First-principles data

- In at the coincidence interface of Mo(110) with TiN(001), substituting on the most compressed Mo site, one solute atom per 0.84 nm², matched at 12:10 surface cells, rotated by 26.2°, TiN strained by -1.9% and -4.1%: r2SCAN meta-GGA (remark: not checked against measurements; an idealized interface, with no sites tried inside the TiN) energy change on moving the solute from a substitutional site in bulk Mo to the segregation site 0.00 eV
- Ru at the coincidence interface of Mo(110) with Ru(0001), area per solute 1.05 nm², surface cell ratio 15:16, relative rotation 24.7°, residual Ru strain 3% / 0.9%: DFT (PBEsol) (remark: not checked against measurements; an idealized interface, with no sites tried inside the Ru) solute binding energy at the most stable site relative to a substitutional site in bulk Mo, negative if bound -0.40 eV